Simulation summary

CCSD(T)//ωB97X-D3(BJ) run on the gas-phase dissociation CuHF → CuF + H (remark: not checked against measurements) finished: bond dissociation energy at 0 K = 1.81 eV
PBE0-D3(BJ)//ωB97X-D3(BJ) run on gas-phase dissociation SnMe(NH2)2 → SnMe(NH2) + NH2 (remark: not checked against measurements) finished: bond dissociation energy at 0 K = 1.62 eV
r2SCAN-D4//ωB97X-D3(BJ) run on the gas-phase dissociation MoCp(OH) → MoCp + OH (remark: not checked against measurements) finished: bond dissociation energy at 0 K = 5.23 eV
r2SCAN-D4//ωB97X-D3(BJ) run on gas-phase dissociation nPrOH → CH3CH2CH2O + H, parent molecule: 1-propanol (remark: not checked against measurements) finished: bond dissociation energy at 0 K = 4.13 eV
CCSD(T)//ωB97X-D3(BJ) run on gas-phase dissociation SbCl2(NHMe) → SbCl(NHMe) + Cl (remark: not checked against measurements) finished: bond dissociation energy at 0 K = 3.50 eV
B2GP-PLYP-D3(BJ)//ωB97X-D3(BJ) run on gas-phase PFCl fragmenting into PF and atomic chlorine (remark: not checked against measurements) finished: bond dissociation energy at 0 K = 3.41 eV
PBE0-D3(BJ)//ωB97X-D3(BJ) run on gas-phase dissociation CuCl(C2Me2) → Cu(C2Me2) + Cl, C2Me2: 2-butyne (remark: not checked against measurements) finished: bond dissociation energy at 0 K = 5.00 eV
CCSD(T)//ωB97X-D3(BJ) run on loss of NCO from SeCl(NCO) to give SeCl in the gas phase (remark: not checked against measurements) finished: bond dissociation energy at 0 K = 2.49 eV
CCSD(T)//ωB97X-D3(BJ) run on gas-phase dissociation AlMe(OEt) → AlMe + OEt (remark: not checked against measurements; a structure keeps a stray imaginary mode) finished: bond dissociation energy at 0 K = 3.37 eV
ωB97M-V//ωB97X-D3(BJ) run on gas-phase CrO2Cl(NH2) fragmenting into CrO2(NH2) and atomic chlorine (remark: not checked against measurements; unsure, as CCSD(T) disagrees; the double hybrid and the other functionals disagree) finished: bond dissociation energy at 0 K = 2.87 eV
ωB97M-V//ωB97X-D3(BJ) run on gas-phase dissociation SnCl3(dmae) → SnCl2(dmae) + Cl, dmae: 2-dimethylaminoethoxo (remark: not checked against measurements) finished: bond dissociation energy at 0 K = 3.62 eV
B2GP-PLYP-D3(BJ)//ωB97X-D3(BJ) run on gas-phase ZnH(NH2) fragmenting into Zn(NH2) and atomic hydrogen (remark: not checked against measurements) finished: bond dissociation energy at 0 K = 3.39 eV
r2SCAN-D4//ωB97X-D3(BJ) run on the gas-phase dissociation Mo(CO)4(PMe3) → Mo(CO)3(PMe3) + CO (remark: not checked against measurements) finished: bond dissociation energy at 0 K = 1.81 eV
r2SCAN-D4//ωB97X-D3(BJ) run on the gas-phase dissociation Mo(CO)5(PMe3) → Mo(CO)5 + PMe3 (remark: not checked against measurements) finished: bond dissociation energy at 0 K = 1.98 eV
B2GP-PLYP-D3(BJ)//ωB97X-D3(BJ) run on reaction LaH(g) → La(g) + H(g) (remark: not checked against measurements; includes a large, rough spin-orbit shift; spin-contaminated; an atom's spin-orbit lowering may be too small) finished: bond dissociation energy at 0 K = 2.59 eV
PBE0-D3(BJ)//ωB97X-D3(BJ) run on loss of NH2 from WO(NH2)2 to give WO(NH2) in the gas phase (remark: not checked against measurements) finished: bond dissociation energy at 0 K = 4.43 eV
r2SCAN-D4//ωB97X-D3(BJ) run on gas-phase dissociation SnEt4 → SnEt3 + C2H5 (remark: not checked against measurements) finished: bond dissociation energy at 0 K = 2.43 eV
PBE0-D3(BJ)//ωB97X-D3(BJ) run on gas-phase dissociation ZnEt(OSiMe3) → ZnEt + OSiMe3 (remark: not checked against measurements) finished: bond dissociation energy at 0 K = 4.35 eV
PBE0-D3(BJ)//ωB97X-D3(BJ) run on gas-phase dissociation Si(NMe2)(OMe)3 → Si(NMe2)(OMe)2 + OCH3 (remark: not checked against measurements) finished: bond dissociation energy at 0 K = 4.95 eV
B2GP-PLYP-D3(BJ)//ωB97X-D3(BJ) run on gas-phase BH(NH2)2 fragmenting into B(NH2)2 and atomic hydrogen (remark: not checked against measurements) finished: bond dissociation energy at 0 K = 4.49 eV
PBE0-D3(BJ)//ωB97X-D3(BJ) run on the gas-phase dissociation ZnCl(OMe) → ZnCl + OCH3 (remark: not checked against measurements) finished: bond dissociation energy at 0 K = 3.25 eV
B2GP-PLYP-D3(BJ)//ωB97X-D3(BJ) run on the gas-phase dissociation Sn(iPr)(NMe2) → Sn(NMe2) + iPr (remark: not checked against measurements) finished: bond dissociation energy at 0 K = 2.06 eV
B2GP-PLYP-D3(BJ)//ωB97X-D3(BJ) run on loss of NiPr2 from SnCl3(NiPr2) to give SnCl3 in the gas phase (remark: not checked against measurements) finished: bond dissociation energy at 0 K = 2.61 eV
B2GP-PLYP-D3(BJ)//ωB97X-D3(BJ) run on gas-phase dissociation HfF4(OMe2) → HfF3(OMe2) + F (remark: not checked against measurements) finished: bond dissociation energy at 0 K = 7.03 eV